Computed values

amorphous In-Zn oxide (In:Zn = 5:1), In atom (bonded to 5 O and 1 H; to 5 O without the defect; 2.00 Å from the defect) at an O vacancy holding one H (charge +1; as H on metal; the missing O was bonded to 4 In; nearest metals In at 2.2 Å, In at 2.3 Å, In at 2.5 Å, In at 2.7 Å and Zn at 2.9 Å) | r2SCAN meta-GGA (remark: not checked against measurements; a learned potential made the glass; without the cell's charged background, about 0.2 eV higher per unit of positive charge; with the core hole its sign may differ) | initial-state In 1s binding energy relative to the average for indium in the defect-free film 0.08 eV | initial-state In 1s core-level binding energy shift relative to the same atom in the defect-free structure -0.04 eV
amorphous InGaZnO4 of low density (5.53 g/cm³), In atom (bonded to 5 O; to 6 O without the defect; 2.42 Å from the defect) at an O vacancy holding one H (charge +1; as H on metal; the missing O was bonded to 3 In and 1 Ga; nearest metals Ga at 1.9 Å, In at 2.3 Å, In at 2.4 Å, In at 2.5 Å and In at 3.0 Å) | r2SCAN meta-GGA (remark: not checked against measurements; a learned potential made the glass; without the cell's charged background, about 0.2 eV higher per unit of positive charge; with the core hole its sign may differ) | initial-state In 1s binding energy relative to the average for indium in the defect-free film 0.31 eV | initial-state In 1s core-level binding energy shift relative to the same atom in the defect-free structure 0.27 eV
amorphous multicomponent oxide with In, Ga and Zn cations in a mole ratio of 2:1:2, In atom (bonded to 6 O; 3.09 Å from the defect) at interstitial H (charge -1; as H on metal; nearest metals Zn at 1.7 Å, In at 1.8 Å, In at 2.4 Å, In at 3.1 Å and Zn at 3.6 Å) | r2SCAN meta-GGA (remark: not checked against measurements; a learned potential made the glass; usually not the lowest form at this charge; without the cell's charged background, about 0.2 eV higher per unit of positive charge; with the core hole its sign may differ) | initial-state In 1s binding energy relative to the average for indium in the defect-free film -0.74 eV | initial-state In 1s core-level binding energy shift relative to the same atom in the defect-free structure -0.23 eV
amorphous multicomponent oxide with In, Ga and Zn cations in a mole ratio of 1:2:1, In atom (with a share of the trapped electrons; neighbours O at 2.10, 2.17, 2.38 and 2.42 Å; nearest metal In at 2.81 Å; 3.99 Å from the defect) at interstitial H (charge -1; as a hydroxyl; nearest metals Zn at 2.3 Å, Zn at 2.4 Å, Ga at 2.5 Å, In at 2.7 Å and In at 3.0 Å) | r2SCAN meta-GGA (remark: not checked against measurements; a learned potential made the glass; metals trap two of the electrons, and in HSE06 such forms are almost never as stable as charge +1; without the cell's charged background, about 0.2 eV higher per unit of positive charge; with the core hole its sign may differ) | initial-state In 1s binding energy relative to the average for indium in the defect-free film 0.12 eV | initial-state In 1s core-level binding energy shift relative to the same atom in the defect-free structure -0.17 eV
amorphous multicomponent oxide with In, Ga and Zn cations in a mole ratio of 2:2:1, In atom (bonded to 6 O; 2.63 Å from the defect) at interstitial H (charge -1; as a hydroxyl; nearest metals Ga at 2.6 Å, In at 2.6 Å, Ga at 2.6 Å, In at 2.7 Å and Ga at 3.1 Å) | r2SCAN meta-GGA (remark: not checked against measurements; a learned potential made the glass; it may ionize in a larger cell; metals trap two of the electrons, and in HSE06 such forms are almost never as stable as charge +1; without the cell's charged background, about 0.2 eV higher per unit of positive charge; with the core hole its sign may differ) | initial-state In 1s binding energy relative to the average for indium in the defect-free film 0.09 eV | initial-state In 1s core-level binding energy shift relative to the same atom in the defect-free structure 0.20 eV
amorphous In-Zn oxide (In:Zn = 1:2), In atom (bonded to 6 O; 3.35 Å from the defect) at interstitial H (charge +1; as a hydroxyl; nearest metals Zn at 2.5 Å, Zn at 2.6 Å, In at 2.6 Å, In at 2.6 Å and Zn at 2.8 Å) | r2SCAN meta-GGA (remark: not checked against measurements; a learned potential made the glass; without the cell's charged background, about 0.2 eV higher per unit of positive charge; with the core hole its sign may differ) | initial-state In 1s binding energy relative to the average for indium in the defect-free film -0.02 eV | initial-state In 1s core-level binding energy shift relative to the same atom in the defect-free structure 0.03 eV
amorphous multicomponent oxide with In, Ga and Zn cations in a mole ratio of 3:1:2, In atom (bonded to 6 O; to 5 O without the defect; 3.78 Å from the defect) at an O vacancy (charge 0; the missing O was bonded to 1 In, 1 Ga and 2 Zn; nearest metals Ga at 1.7 Å, Zn at 1.8 Å, Zn at 1.9 Å, In at 2.6 Å and Ga at 3.3 Å) | r2SCAN meta-GGA (remark: not checked against measurements; a learned potential made the glass; with the core hole its sign may differ) | initial-state In 1s binding energy relative to the average for indium in the defect-free film 0.10 eV | initial-state In 1s core-level binding energy shift relative to the same atom in the defect-free structure -0.20 eV
amorphous multicomponent oxide with In, Ga and Zn cations in a mole ratio of 4:2:3, In atom (bonded to 5 O; 3.75 Å from the defect) at an O vacancy (charge +2; the missing O was bonded to 2 In, 1 Ga and 1 Zn; nearest metals Zn at 1.8 Å, Ga at 2.5 Å, In at 2.6 Å, In at 2.7 Å and Zn at 3.5 Å) | r2SCAN meta-GGA (remark: not checked against measurements; a learned potential made the glass; the structure isn't a minimum in HSE06; without the cell's charged background, about 0.2 eV higher per unit of positive charge; with the core hole its sign may differ) | initial-state In 1s binding energy relative to the average for indium in the defect-free film -0.05 eV | initial-state In 1s core-level binding energy shift relative to the same atom in the defect-free structure 0.06 eV